Simulation summary

Formula, Space group, Case, Functional, γ_surf [J m⁻²]
tetragonal CuZn₂AlSe₄, "I-42m, tetragonal", (110) surface, r²SCAN+rVV10, 0.6
LuSeI, Pmmn, (001) surface, r²SCAN, 0.0
orthorhombic LaSn, "Cmcm, orthorhombic", (111) surface, r²SCAN, 0.7
monoclinic La₂Y₅Hf₆N₁₅, "Cm, monoclinic", (110) surface, r²SCAN, 1.8